Calculated properties

| compound | symmetry | case | experiment | functional | remark | calculated energy band gap [eV] |
|---|---|---|---|---|---|---|
| AlCa2NS2 | No. 36 | - | - | GGA-PBEsol | - | 2.8 |
| AgSbSe | No. 62 | - | - | HSE06 | - | 0.7 |
| CdIn2SrCl6 | No. 146 | in the CaIn2CdCl6 lattice | - | HSE12 | - | 4.5 |
| Pb6SSe4Te | No. 156 | - | - | r2SCAN50 | - | 2.6 |
| AuNi4Tb | No. 216 | - | - | PBEsol+SOC | - | 0.0 |
| Sr3Sb2O8 | No. 166 | (0001) in-plane biaxial strain of +1% | - | GW (G₀W₀@r2SCAN) | - | 5.0 |
| C6H15N3O7 | P21 | at 0.5 GPa | - | HSE06+D3(BJ) | - | 5.5 |
| Sb3AsN12 | No. 160 | - | - | HSE06 | - | 1.2 |
| stannite ZnCu2SiTe4 | - | - | band gap 1.47 eV (stannite, 300 K, direct) | HSE06 | - | 1.1 |
| Pd2SeS3 | No. 4 | (001) in-plane biaxial strain of -2.4% | - | rVV10 | doubtful: the gap is so narrow that the bands may be crossed or inverted | 0.1 |
| Sn3Br2I4 | No. 164 | - | - | GLLB-SC | - | 2.8 |
| GaAl5N5As | No. 1 | (001) in-plane biaxial strain of -1.2% | - | DD-PBE0 | - | 2.2 |